Calculated properties

| Compound | Symmetry | Method | ΔEf [eV atom⁻¹] |
|---|---|---|---|
| Cr3Co2O12 | C222, no. 21 | r²SCAN+U | -1.3 |